At the PET-OMat-S (machine-learned potential) level, lanthanum manganese copper germanide (LaMnCuGe2) (I-4m2) shows an enthalpy of formation of -0.5 eV per atom.
According to LDA, titanium niobium nitride (TiNbN2) (Pmm2) (remark: doubtful: it includes the strain energy of another functional's geometry) has an enthalpy of formation of -1.7 eV per atom.